We ran r²SCAN on YAl3N4 [I-42m] and found that its calculated energy band gap is 3.01 eV.
We ran HSE06 on C$_{16}$S$_{2}$Te [P1, #1] and found that its calculated energy band gap is 0.07 eV.